{"compound": "TlMnInBr₆", "space_group": "P-31c, No. 163", "method": "r2SCAN+U+rVV10", "me* (DOS) [m₀]": 0.83, "effective DOS Nc (T = 300 K) [per cm³]": 1.9e+19, "E(next same-spin CB) − E(lowest CB) [eV]": 0.06, "effective mass of holes [m₀]": 1.3, "m*_DOS,h [m₀]": 2.2, "effective DOS Nv (T = 300 K) [per cm³]": 8.4e+19}
{"compound": "Ba₄Ti₃O₁₀", "space_group": "Fmm2, No. 42", "method": "r2SCAN meta-GGA", "me* (DOS) [m₀]": 3.0, "effective DOS Nc (T = 300 K) [per cm³]": 1.3e+20, "CB1–CB2 separation [eV]": 0.00, "effective mass of holes [m₀]": 4.7, "m*_DOS,h [m₀]": 11, "effective DOS Nv (T = 300 K) [per cm³]": 8.9e+20}
{"compound": "Hf₄AuZnC₂", "space_group": "P-6m2, No. 187", "method": "r2SCAN meta-GGA", "elastic constant C11 [GPa]": 284, "elastic constant C12 [GPa]": 93.0, "elastic constant C13 [GPa]": 83.3, "elastic constant C33 [GPa]": 248, "elastic constant C44 [GPa]": 59.9}
{"compound": "RbBaUBr₆", "space_group": "P-31c, No. 163", "method": "r2SCAN+U", "absolute value of the nuclear quadrupole coupling constant of barium [MHz]": 23.7, "highest pure quadrupole resonance frequency of barium [MHz]": 11.9, "Br-site Vzz [×10²¹ V/m²]": -6.56, "asymmetry parameter of the electric field gradient at Br": 0.90, "absolute value of the nuclear quadrupole coupling constant of bromine [MHz]": 48.9, "highest pure quadrupole resonance frequency of bromine [MHz]": 27.6}